{"compound": "Rh2Si", "space_group": "Pnma", "method": "r2SCAN", "r2SCAN-calculated adhesion work W_adh at the interface with MgO(001) [J/m²]": 0.59, "r2SCAN interfacial energy with MgO(001) [J/m²]": 2.70, "r2SCAN wetting ratio Wa/Wc on MgO(001) substrates": 0.13}
{"compound": "Mg5In3", "space_group": "Fmmm", "method": "r2SCAN", "r2SCAN-calculated adhesion work W_adh at the interface with MgO(001) [J/m²]": 0.28, "r2SCAN interfacial energy with MgO(001) [J/m²]": 1.35, "r2SCAN wetting ratio Wa/Wc on MgO(001) substrates": 0.26}
{"compound": "Cu2InY6", "space_group": "No. 71", "method": "r2SCAN", "r2SCAN-calculated adhesion work W_adh at the interface with MgO(001) [J/m²]": 0.68}
{"compound": "WSi", "space_group": "P4/nmm", "method": "r2SCAN", "r2SCAN-calculated adhesion work W_adh at the interface with MgO(001) [J/m²]": 1.56}
{"compound": "Nb5Sn", "space_group": "No. 65", "method": "r2SCAN", "r2SCAN-calculated adhesion work W_adh at the interface with MgO(001) [J/m²]": 0.54, "r2SCAN wetting ratio Wa/Wc on MgO(001) substrates": 0.15}
{"compound": "CsCl-type thorium monotelluride", "system": "partner: MgO(001), face: (1 0 0)", "method": "r2SCAN", "r2SCAN-calculated adhesion work W_adh at the interface with MgO(001) [J/m²]": 0.48}
{"compound": "Cu3Sn", "space_group": "P63/mmc", "method": "r2SCAN", "r2SCAN-calculated adhesion work W_adh at the interface with MgO(001) [J/m²]": 0.21, "r2SCAN interfacial energy with MgO(001) [J/m²]": 1.82, "r2SCAN wetting ratio Wa/Wc on MgO(001) substrates": 0.11}
{"compound": "L21 MgNi2Sn", "method": "r2SCAN", "r2SCAN-calculated adhesion work W_adh at the interface with MgO(001) [J/m²]": 0.36, "r2SCAN interfacial energy with MgO(001) [J/m²]": 1.86, "r2SCAN wetting ratio Wa/Wc on MgO(001) substrates": 0.16}